Simulation summary

We ran r2SCAN+rVV10 on the reaction La* + 3 F* → La vacancy + LaF3(g) at a top La atom (originally bonded to 9 F) on LaF3(0001) (1.33 nm² cell) (remark: not checked against measurements) and found that its desorption energy of the etch product is 6.30 eV.

When the reaction N-H* + Mo(cht)(CO)3 → N-Mo(CO)3(cht·H)* (Mo(cht)(CO)3 = tricarbonyl(cycloheptatriene)molybdenum) on AlN(0001) with 75% of the surface Al atoms bearing NH2 and 25% bearing NH3 (1.00 nm² slab cell, gas phase at 10 Pa) is calculated with transition-state theory on rev-vdW-DF2//r2SCAN+rVV10 (remark: this method missed its lab check on sticking probabilities; the polar slab has an unscreened field; the product can fall back, so it assumes a further step that takes 1 s; with estimated vibrations), the log10 of the net rate per site in s⁻¹, ignoring competing reactions (150 °C) is -29.9, the log10 of the net rate per site in s⁻¹, ignoring competing reactions (250 °C) is -26.9, the log10 of the net rate per site in s⁻¹, ignoring competing reactions (350 °C) is -24.9 and the log10 of the net rate per site in s⁻¹, ignoring competing reactions (450 °C) is -23.4.